DFT results

[ωB97X-D3(BJ)] gaseous Ta(iPr)Cl4, name: tetrachloro(isopropyl)tantalum: largest Cl-Ta-Cl angle = 175 degrees
[ωB97X-D3(BJ)] gaseous TaCl5(AsH3), name: (arsine)pentachlorotantalum: largest Cl-Ta-Cl angle = 162 degrees